HSE06 predicts that the (110) surface plane of FeCoPt (#107) (7.6 Å film) has an E_vac − EF of 4.62 eV.